Simulation summary

Crystal & Space group & Functional & Remark & ΔEf [eV per atom] \\
\hline
ordered W0.25Mo0.75Te2 & Pmm2 & optB88-vdW & doubtful: it includes the strain energy of another functional's geometry & -0.16 \\